Computed values

With r²SCAN+rVV10, from the optical spectrum, we obtain for ordered CuSe₀.₅S₁.₅ (P2₁, monoclinic) an intraband plasma frequency of 4.12 eV.

Calculations on Ge1 S2 Y3 (P3₁12, trigonal) with r²SCAN, from the optical spectrum yield an intraband plasma frequency of 3.80 eV.

Calculations on N18 Sc8 Ti9 Zn1 (R3m, rhombohedral) with r²SCAN, from the optical spectrum yield an intraband plasma frequency of 4.12 eV.

With r²SCAN, from the optical spectrum, we obtain for N15 Ta5 Ti8 (P-1, triclinic) an intraband plasma frequency of 2.92 eV.